compound  system  method  remark  switching barrier [meV per 10-atom cell]
a CuInP2S6-type monolayer of CuInP2S6  at -2% biaxial strain, uniform polarization reversal at fixed lattice  PBEsol in Quantum ESPRESSO on VASP's geometries  not checked against measurements  174.60